DFT results

r2SCAN meta-GGA gives MgPd3B [I4/mcm] a density of 8.31 g/cm³, an energy above competing phases of 67 meV/atom, a cohesive energy of 4.51 eV/atom and a states at Fermi level of 0.34 per eV per atom.
r2SCAN meta-GGA predicts that Ta3VMo2Si12 [C222] has a density of 7.54 g/cm³, an energy above competing phases of 28 meV/atom, a cohesive energy of 5.74 eV/atom and a states at Fermi level of 0.37 per eV per atom.
r2SCAN+rVV10 predicts that SiO2 [C2/m] has a density of 2.42 g/cm³ and a cohesive energy of 6.52 eV/atom. In the lab, SiO2 (hexagonal) shows a density of 2650 kg/m³ (298 K). In the lab, SiO2 (phase not stated) shows a cohesive energy of 6.24 eV per atom (atomization enthalpy at 298 K, from measured heats, thermochemical cycle).
r2SCAN meta-GGA gives Sr2LaAlGe2O9 [Cmcm] a density of 4.51 g/cm³, an energy above competing phases of 32 meV/atom and a cohesive energy of 5.82 eV/atom.
r2SCAN meta-GGA predicts that GaAl3O6 [P-1] has a density of 4.27 g/cm³, an energy above competing phases of 12 meV/atom and a cohesive energy of 6.06 eV/atom.
r2SCAN meta-GGA predicts that Ga4Hf5O16 [C2/m] has a density of 7.77 g/cm³, an energy above competing phases of 53 meV/atom and a cohesive energy of 6.61 eV/atom.
r2SCAN+rVV10 gives TlNbI3Br2Cl [P1] a density of 5.08 g/cm³, an energy above competing phases of 21 meV/atom and a cohesive energy of 3.08 eV/atom.
r2SCAN meta-GGA gives Li2B3C13 [P-6m2] a density of 1.97 g/cm³, a cohesive energy of 6.77 eV/atom and a states at Fermi level of 0.128 per eV per atom.